Compound, Space group, Case, Method, Remark, Result
unmodified molybdenum (110), -, "ordered monolayer of the sulfonic acid C8H18O3S (R-SO3H → RSO3* + ½ H2, R = octyl), 4.77 molecules/nm², 1 per cell", rev-vdW-DF2, this kind of calculation missed its lab check; such changes were mostly too negative, work function change upon coating -3.09 eV
the reaction CCHCH2CH(O)CHC* + O* → CCHCH(O)CH2CC* + OH* on W(110), -, -, rev-vdW-DF2, -, "length of the breaking C-H bond in the transition state 1.50 Å; d_TS(H-O), forming bond 1.22 Å; magnitude of the TS imaginary frequency with the slab atoms held fixed 1405 cm⁻¹; q_ads(TS), net Bader charge -3.53 e; ZPE correction to the forward barrier -0.12 eV"
Ge on Se's site in free-standing monolayer GeSe (puckered), -, -, dielectric-dependent range-separated hybrid r²SCAN, a charge is only barely stable, preferred charge state when the Fermi level lies at the middle of the band gap 0.00 e; highest accessible stable charge state q 1 e; most negative thermodynamically stable charge -2 e
Cl-covered Si(001)-2×1, -, "reaction Ge2H6(g) + Cl* → GeH3* + GeH3Cl(g) (exchange with a surface group; the two bonds swap partners) at a surface Si atom, 2.36 nm² cell", r²SCAN+rVV10, not checked against measurements; includes a rearrangement after desorption, overall energy barrier including desorption (largest rise from any state to a later one) 2.41 eV
"BeO (wurtzite), Mg content 16.7% of cation sites", -, "zero pressure, one Be40Mg8O48 SQS", GGA-PBEsol, not checked against measurements, cell parameter a 2.797 Å; lattice constant c 4.472 Å
4H-SiC, -, "B substituting for C (BC), at the k site of C, total magnetic moment 1 μ_B for q = 0 and 0 μ_B for q = -1", DD-r²SCAN, such values missed their lab check, "reorganisation energy λ for q = 0, starting at the q = -1 equilibrium geometry 0.35 eV; Huang-Rhys parameter for charge state 0, from the relaxed geometry of charge state -1 5.0; effective phonon energy at charge 0, 0/-1 configuration coordinate 60 meV; reorganisation energy λ for q = -1, starting at the q = 0 equilibrium geometry 0.44 eV; Huang-Rhys parameter for charge state -1, from the relaxed geometry of charge state 0 5.8; effective phonon energy at charge -1, 0/-1 configuration coordinate 69 meV"
a single Pd adatom on monolayer MoS2, -, -, GGA-PBEsol, the same calculation in r2SCAN+rVV10 missed its lab check on metal adatoms, adsorption energy relative to the free atom (negative = bound) -2.782 eV
pair of neutral Ne and Mg atoms in vacuum, -, "collision: head-on, energy: CM frame, electronic state: lowest found", scalar-relativistic PBE0, not checked against measurements, internuclear separation at closest approach for E = 1000 eV 0.3264 Å; internuclear separation at closest approach for E = 3000 eV 0.1945 Å
Au, "Fm-3m, no. 225", Cu at a substitutional site (CuAu), RPBE + defect scattering theory, spin-orbit coupling would change it, Δρ_0/c in the dilute limit 0.250 μΩ cm per at.%
Ru, "P63/mmc, no. 194", "free-standing (11-20) slab, 0.41 nm thick,, thickness of 3 atomic planes", PBEsol on rescaled r²SCAN geometries, functionals differ widely on its moments, N(E_F) 1.23 states/(eV atom)
reactant complex of the gas-phase ligand exchange Pt(acac)2 + AlH3 → PtH(acac) + AlH2(acac), -, singlet; acac: acetylacetonate, PBE0-D3(BJ)//ωB97X-D3(BJ), not checked against measurements, relative enthalpy ΔH at 298 K (isolated reactants taken as zero) -77.8 kJ mol⁻¹
a-In-Ga-O (cation ratio In:Ga = 3:1), -, "O atom (bonded to 2 In and 1 Ga; 3.28 Å from the defect) at an O vacancy (charge 0; the missing O was bonded to 4 In; nearest metals In at 1.8 Å, In at 2.2 Å, In at 2.3 Å, In at 2.4 Å and Ga at 3.6 Å)", HSE06 on r²SCAN geometries, such values missed their lab check; a learned potential made the glass, ¹⁷O QCC (C_Q) 4.68 MHz
SiO2 on Si(001) (model 2), -, "Si dangling bond (backed by three Si, a centre of the Pb family) near the interface, 1.2 Å into the Si from interface 2, total charge 0, reaction: Si-H + HF → Si-F + H2", RPBE, one path at one site in one model; the products have a lower arrangement; not checked against measurements, "E_final − [E(isolated neutral passivated site) + E(HF, gas)] 0.24 eV"
monoclinic HfO2, "P21/c, no. 14", "Cr substituting for Hf (CrHf), charge -2, spin 2, about C1 symmetry, nucleus: Hf with 7 O at 2.04 to 2.28 Å, 3.48 Å from the atom with the most spin, mean of 2 alike", r²SCAN on HSE06 geometries, hardly checked against measurements for such a metal; the isotropic part lacks core polarization, A_iso(¹⁷⁷Hf) 1.59 MHz; dipolar ¹⁷⁷Hf hyperfine coupling constant T (A∥ = a_iso + 2T) 0.09 MHz
gaseous Te(NHMe)2, -, name: bis(methylamido)tellurium, CCSD(T)//ωB97X-D3(BJ), not checked against measurements, IP_vert 8.09 eV; adiabatic IE 7.45 eV; EA_ad 0.23 eV; anion vertical electron detachment energy (VEDE) 1.36 eV
amorphous Al2O3 with 7.2 OH per nm², -, "reaction [C2H5O]* + Ru(EtCp)2 → EtCp* + [C2H5O]Ru(EtCp) (Ru(EtCp)2 = bis(ethylcyclopentadienyl)ruthenium) at a full inhibitor layer of ethanol (bound by EtOH + OH* → C2H5O* + H2O; 5.4 per nm²), 1.11 nm² cell", optB88-vdW//r²SCAN+rVV10, "not checked against measurements; from a constrained structure, not a true saddle; one patch of a glass that a learned potential made; the slab has a lower form", transition-state energy relative to the separated reactants 3.72 eV; barrier height measured from the adsorbed state 4.72 eV
reaction MoO2ClBr(g) → MoO2Br(g) + Cl(g), -, -, r²SCAN-D4//ωB97X-D3(BJ), not checked against measurements, 0 K bond dissociation energy 4.39 eV
gaseous CoS, -, name: cobalt monosulfide, B2GP-PLYP-D3(BJ)//ωB97X-D3(BJ), not checked against measurements; a ground state's spin is unsure, EA_ad 1.73 eV; anion vertical electron detachment energy (VEDE) 1.87 eV
step in which adsorbed CH2C and adsorbed O react to give adsorbed CHC and adsorbed OH on Pt(111), -, -, r²SCAN+rVV10//rev-vdW-DF2, not checked against measurements, reaction energy at infinite separation of the adsorbed species 0.91 eV
a (111) superlattice of perovskite SrTiO3 and CaTiO3, -, "3 and 1 cation planes in turn, stress-free, space group P1, pseudocubic axes a ≤ b ≤ c", r²SCAN+rVV10, "not checked against measurements; functionals disagree on how polar it is; the cell is polar, so this may be a frozen ferroelectric's response; omits the quantum motion that keeps real SrTiO3 non-polar", P_ionic from formal oxidation states 15.7 μC cm⁻²
an isolated pair of neutral S and Pb atoms, -, "lowest electronic state found, relative to the separate atoms", scalar-relativistic MP2, not checked against measurements, pair potential V(r) at r = 0.4 Å 3640.7 eV; pair potential V(r) at r = 0.45 Å 2595.5 eV; pair potential V(r) at r = 0.5 Å 1895.0 eV; pair potential V(r) at r = 0.6 Å 1079.4 eV; pair potential V(r) at r = 0.7 Å 645.9 eV; pair potential V(r) at r = 0.8 Å 391.7 eV
"aqueous conversion of [BiF2(H2O)5]⁺ (pentagonal bipyramidal, singlet) to [BiF2(H2O)3]⁺ (square pyramidal, singlet)", -, atom balance closed with H2O(liq), ωB97M-V/SMD//B3LYP-D4 with 12 explicit outer waters and a learned potential's vibrations, not checked against measurements; unsure by about 10 kJ/mol, ΔG° at 25 °C 21.0 kJ mol⁻¹
tetragonal SnO2 (P42/mnm) with 6.25% of the Sn atoms replaced by Mo (1.7×10²¹ cm⁻³), -, "periodically repeated neutral dopants, lattice constants fixed at the undoped r2SCAN values, no SOC", TASK on r²SCAN geometries, not checked against measurements, mean energy of the lowest majority-spin Mo d level in the conduction band (above the valence band edge) 3.00 eV; bottom of the lowest majority-spin Mo d level in the conduction band (above the valence band edge) 2.98 eV; top of the lowest majority-spin Mo d level in the conduction band (above the valence band edge) 3.02 eV; electron filling of the lowest-lying majority-spin molybdenum d level within the conduction band 0.0 %; share on Mo of the lowest majority-spin Mo d level in the conduction band 77 %
second transition state in the aqueous cleavage of the Ge-Ge bond of Ge(GeH3)(OH)2-GeH3 (a cluster model of germanium) by water, -, "3 further explicit waters, in pure water, associative path; at this point: Ge-Ge breaks", ωB97M-V/SMD//B3LYP-D4, -, bond order (Wiberg) of the Ge–Ge linkage to the departing fragment 0.18; intrinsic atomic orbital partial charge on the central germanium atom 1.28 e; IAO atomic charge on the departing Ge atom -0.37 e
β-Si3N4(0001) with mixed NH2 (6.0 per nm²) and NH (6.0 per nm²) termination, -, "reaction N-H* + Si(OEt)4 → N-Si(OEt)3* + EtOH (first ligand exchange), 1.50 nm² surface cell", HSE06-D3(BJ)//r²SCAN+rVV10, not checked against measurements, "adsorption energy before reaction (negative if bound) -0.89 eV; reaction energy ΔE, separated reactants → separated products -0.29 eV; reaction energy at the most stable site found, from separated reactants to separated products -0.39 eV; reaction energy from separated reactants to adsorbed products, before desorption -0.49 eV; desorption energy of the gas-phase product 0.20 eV"
low-density a-InGaZnO4 model with ρ = 5.24 g·cm⁻³, -, "O atom (neighbours Ga at 1.91 Å (which has 4 O), In at 2.18 Å (5 O), In at 2.22 Å (6 O), In at 2.23 Å (6 O)), non-defective cell, melt-quench realization 8", r²SCAN ΔSCF, not checked against measurements; a learned potential made the glass, O 1s core-level binding energy shift relative to the O average in the defect-free film 0.48 eV
pair of neutral S and Ca atoms in vacuum, -, "lowest electronic state found, positive when Ca carries the partial positive charge", scalar-relativistic r²SCAN, -, permanent dipole moment (PDM) at R = 1 Å 1.61 D; permanent dipole moment (PDM) at R = 1.1 Å 1.73 D; permanent dipole moment (PDM) at R = 1.2 Å 1.29 D; permanent dipole moment (PDM) at R = 1.3 Å -0.78 D; permanent dipole moment (PDM) at R = 1.4 Å 0.90 D; permanent dipole moment (PDM) at R = 1.5 Å 1.82 D
O-site N dopant in amorphous InGaZnO (In/Ga/Zn = 1/2/1), -, at an O position whose bonds measured 1.82 and 1.87 Å to Ga and 2.08 Å to In before the defect was introduced, HSE, "a learned potential made the glass; not checked against measurements, and a related check on crystals missed; the RPA puts such levels lower in energy; one site in one model", (+1/-1) transition level below the conduction band 1.13 eV
"O(ads) on the (Al,Ir)-terminated (110) face of IrAl", -, "5 O adatoms per cell (9.8 nm⁻²), the most weakly bound one in its preferred site while the rest remain adsorbed", rev-vdW-DF2, -, magnitude of the largest host-atom displacement from all O in the simulation cell 0.95 Å; host-lattice strain energy per cell due to all O atoms 2.31 eV
SiCl3I adsorbed on Si-terminated C49-TiSi2(021) (axes a < c < b), -, -, rev-vdW-DF2, this method missed its lab check on binding energies, "G_ads (harmonic), 10 Pa, 200 °C 0.85 eV; G_ads (harmonic), 10 Pa, 300 °C 1.10 eV; G_ads (harmonic), 10 Pa, 400 °C 1.35 eV"
the gas-phase dissociative electron attachment e⁻ + InMe(NMe3) → In(NMe3) + CH3⁻, -, -, ωB97M-V//ωB97X-D3(BJ), not checked against measurements, reaction threshold energy from thermochemistry at 0 K 2.30 eV
H-free a-SiO_xC_y with 9 at.% C (cell composition Si42C10O64), -, "reaction Si-O + H2O → Si-OH + H-O of one molecule with one Si-O bond, minimum over the sampled bonds of this type", PBE0-D3(BJ) on r²SCAN+rVV10 geometries, "barely checked against measurements; the glass is a bond-switching model; probably about 0.2 eV too low, to judge by coupled cluster on molecules", energy of the activated complex relative to the free gas and the bare glass -0.15 eV